DFT results

With LAK with a full core hole on r²SCAN geometries, we obtain for an O atom (neighbours In at 2.11 Å (which has 5 O), In at 2.30 Å (6 O), In at 2.31 Å (6 O), Zn at 2.45 Å (5 O)) in non-crystalline In-Zn oxide of metal composition In:Zn = 1:1 (quenched, defect-free, sample ID 2, 1 eV broadening applied, energy calibrant: measured ZnO peak) (remark: not checked against measurements; a learned potential made the glass) an O K-edge σ_abs at peak 1 of 2 of 0.98 Mb and an oxygen K-edge photoabsorption cross section at peak 2 of 2 of 0.89 Mb. Calculations on an O atom (neighbours Ga at 1.85 Å (which has 4 O), Ga at 1.86 Å (4 O), In at 2.13 Å (4 O); 2.95 Å from the defect) at an O vacancy (charge 0; the missing O was bonded to 3 In and 1 Ga; nearest metals In at 1.5 Å, In at 2.1 Å, Ga at 2.5 Å, In at 2.8 Å and Ga at 3.5 Å) in amorphous InGaZnO4 (spectral broadening 1 eV, measured ZnO peak used as the energy calibration standard) with r²SCAN with a full core hole (remark: not checked against measurements; a learned potential made the glass) yield an O K-edge σ_abs at peak 1 of 4 of 1.11 Mb, an oxygen K-edge photoabsorption cross section at peak 2 of 4 of 0.99 Mb, an O K-edge absorption cross section at the 3rd of 4 peaks of 0.55 Mb and an absolute height of the 4th of 4 oxygen K-edge XAS peaks of 0.40 Mb. Calculations on an O atom (of a hydroxyl; neighbours Ga at 1.99 Å (which has 4 O), Zn at 2.03 Å (4 O), Zn at 2.15 Å (4 O); H at 0.969 Å; 0.97 Å from the defect) at interstitial H (charge +1; as a hydroxyl; nearest metals Ga at 2.4 Å, Zn at 2.4 Å, Zn at 2.6 Å, Ga at 3.2 Å and Zn at 3.4 Å) in amorphous In-Ga-Zn oxide (In:Ga:Zn = 1:3:6) (1 eV broadening, energy scale calibrated to ZnO's measured peak) with LAK with a full core hole on r²SCAN geometries (remark: not checked against measurements; a learned potential made the glass) yield an O K-edge σ_abs at peak 1 of 4 of 1.10 Mb, an oxygen K-edge photoabsorption cross section at peak 2 of 4 of 1.09 Mb, an O K-edge absorption cross section at the 3rd of 4 peaks of 1.04 Mb and an absolute height of the 4th of 4 oxygen K-edge XAS peaks of 0.49 Mb. Calculations on an O atom (neighbours Ga at 1.82 Å (which has 4 O), Ga at 1.83 Å (4 O), Zn at 2.05 Å (5 O)) in amorphous InGaZnO_x (In/Ga/Zn molar ratio 5/1/3) (quenched, defect-free, sample ID 2, 1 eV broadening applied, energy calibrant: measured ZnO peak) with r²SCAN with half a core hole (remark: not checked against measurements; a learned potential made the glass) yield a cross-section at the top of the only O K-edge NEXAFS peak of 1.60 Mb. Calculations on an O atom (neighbours In at 2.13 Å (which has 7 O), In at 2.14 Å (5 O), In at 2.16 Å (6 O), In at 2.32 Å (6 O)) in non-crystalline In-Ga oxide of metal composition In:Ga = 3:1 (quenched, defect-free, sample ID 1, 1 eV broadening applied, energy calibrant: measured ZnO peak) with r²SCAN with half a core hole (remark: not checked against measurements; a learned potential made the glass) yield an O K-edge σ_abs at peak 1 of 2 of 1.05 Mb and an oxygen K-edge photoabsorption cross section at peak 2 of 2 of 1.22 Mb. With r²SCAN with a full core hole, we obtain for an O atom (neighbours Zn at 1.97 Å (which has 4 O), In at 2.13 Å (6 O), Zn at 2.13 Å (4 O), In at 2.15 Å (5 O); 2.89 Å from the defect) at an O vacancy (charge +2; the missing O was bonded to 2 Ga and 1 Zn; nearest metals Zn at 2.1 Å, Ga at 2.3 Å, Ga at 2.8 Å, Zn at 3.1 Å and In at 3.1 Å) in amorphous InGaZnO_x (In/Ga/Zn molar ratio 2/1/2) (spectral broadening 1 eV, measured ZnO peak used as the energy calibration standard) (remark: not checked against measurements; a learned potential made the glass) an O K-edge σ_abs at peak 1 of 2 of 1.00 Mb and an oxygen K-edge photoabsorption cross section at peak 2 of 2 of 0.84 Mb. With LAK with a full core hole on r²SCAN geometries, we obtain for an O atom (neighbours Ga at 1.88 Å (which has 5 O), In at 2.14 Å (6 O), In at 2.35 Å (6 O), In at 2.50 Å (6 O)) in non-crystalline In-Ga oxide of metal composition In:Ga = 1:1 (defect-free, quenched sample 2, rearranged to a lower-energy structure, broadened by 1 eV, energy axis aligned to the experimental ZnO peak) (remark: not checked against measurements; a learned potential made the glass) an O K-edge σ_abs at peak 1 of 3 of 1.29 Mb, an oxygen K-edge photoabsorption cross section at peak 2 of 3 of 0.84 Mb and an O K-edge absorption cross section at the 3rd of 3 peaks of 0.38 Mb. With r²SCAN with a full core hole, we obtain for an O atom (of a hydroxyl; neighbours Zn at 2.12 Å (which has 4 O), Zn at 2.18 Å (4 O), In at 2.22 Å (5 O); H at 0.972 Å; 0.97 Å from the defect) at interstitial H (charge +1; as a hydroxyl; nearest metals Zn at 2.5 Å, Zn at 2.6 Å, In at 2.7 Å, In at 3.0 Å and Zn at 3.3 Å) in amorphous InGaZnO_x (In/Ga/Zn molar ratio 5/1/6) (spectral broadening 1 eV, measured ZnO peak used as the energy calibration standard) (remark: not checked against measurements; a learned potential made the glass) an O K-edge σ_abs at peak 1 of 2 of 1.38 Mb and an oxygen K-edge photoabsorption cross section at peak 2 of 2 of 0.92 Mb.